Computed values

When Na<sub>4</sub>Au<sub>2</sub>BiP (space group Amm2) is calculated with r²SCAN shifted to the HSE06 gap, the refractive index extrapolated to infinite wavelength is 3.62, the high-frequency relative permittivity is 13.1, the index of refraction at 589 nm is 3.62, the birefringence in the long-wavelength limit is 1.575, the birefringence at 589 nm is 2.254 and the photon energy hν at the 1 per micron onset of direct absorption is 1.00 eV.

We ran r²SCAN+rVV10 on Rb2MnS3 (space group Cmce) and found that its m<sub>e</sub>* is 0.77 mₑ.

We ran r²SCAN on Pd<sub>5</sub>TlP (space group P4/mmm) and found that its electronic density of states at the Fermi level N(E<sub>F</sub>) is 0.15 per eV per atom.

When Hf<sub>2</sub>VCo<sub>3</sub> (space group R-3m) is calculated with r²SCAN, the ε<sub>2</sub>^inter(0.5 eV) is 49, the ε<sub>2</sub>^inter(0.75 eV) is 45, the ε<sub>2</sub>^inter(1 eV) is 43, the ε<sub>2</sub>^inter(1.25 eV) is 38, the ε<sub>2</sub>^inter(1.5 eV) is 32 and the ε<sub>2</sub>^inter(2 eV) is 29.

When RaNiCm2O5 (space group Immm) is calculated with r²SCAN+U, the conduction-band density-of-states effective mass is 1.0 mₑ, the CB effective density of states at 300 K is 2.5e+19 cm^-3, the energy difference from the first conduction band to the next with the same spin is 0.44 eV, the valence-band hole effective mass is 3.2 mₑ, the m<sub>dh</sub>* is 3.3 mₑ and the effective density of states at the valence band edge at 300 K is 1.5e+20 cm^-3.

We ran r²SCAN on CuAu<sub>4</sub>Zn<sub>4</sub> (space group I4/mmm) and found that its formation energy is -0.17 eV/atom.

When Er<sub>2</sub>(C<sub>2</sub>O<sub>4</sub>)(HPO<sub>3</sub>)<sub>2</sub>·4H<sub>2</sub>O (space group P-1) is calculated with r²SCAN, the number of 5d electrons per erbium atom in filled states is 1.1, the normalized first moment of the occupied Er 5d projected density of states about the VBM is -3.43 eV, the number of 1s electrons per hydrogen atom in filled states is 0.5, the normalized first moment of the occupied H 1s projected density of states about the VBM is -5.44 eV, the number of 2p electrons per carbon atom in filled states is 1.9 and the normalized first moment of the occupied C 2p projected density of states about the VBM is -6.14 eV.

When Ba<sub>2</sub>GdNpO<sub>6</sub> (space group Fm-3m) is calculated with r²SCAN+U, the local magnetic moment on Gd is 6.82 Bohr magnetons, the local magnetic moment on Np is 1.83 Bohr magnetons and the local magnetic moment on O is -0.04 Bohr magnetons.

We ran r²SCAN with spin–orbit coupling on monoclinic UPb2Rb2Se6 (space group C2/m, no. 12) and found that its valence-band spin splitting is 0.00 meV, its spin-splitting parameter α of the valence band is 0.00 eV Å, its conduction-band spin splitting is 0.00 meV and its spin-splitting coefficient α<sub>CB</sub> is 0.00 eV Å.

When LiAsSe<sub>2</sub> (space group Cc) is calculated with r²SCAN, the bulk modulus B is 23 GPa.

We ran r²SCAN on Sr2PdSn3 (space group Cm) and found that its formation energy is -0.68 eV/atom.

We ran r²SCAN on Mg<sub>2</sub>PdAu<sub>5</sub> (space group Pbam) and found that its electronic density of states at the Fermi level N(E<sub>F</sub>) is 0.33 per eV per atom.

We ran r²SCAN on MgBeS<sub>2</sub> (space group Cm) and found that its energy separation between the two highest valence bands is 0.12 eV.

When Sr<sub>2</sub>AcPaAs<sub>4</sub> (space group P2/m) is calculated with r²SCAN+rVV10, the E<sub>hull</sub> is 40 meV per atom, the cohesive energy of the solid is 4.83 eV/atom, the ρ is 6.50 g cm⁻³ and the formation energy E<sub>f</sub> calculated with spin–orbit coupling (SOC) is -1.486 eV/atom.

We ran r²SCAN on RbGdW<sub>2</sub>O<sub>8</sub> (space group C2/c) and found that its average partial charge on rubidium by Bader partitioning is 0.88 e, its average partial charge on gadolinium by Bader partitioning is 2.27 e, its average partial charge on tungsten by Bader partitioning is 3.08 e and its average partial charge on oxygen by Bader partitioning is -1.16 e.

We ran r²SCAN on SrCaSi<sub>3</sub> (space group Cmcm) and found that its atomic volume is 23.1 Å³ per atom.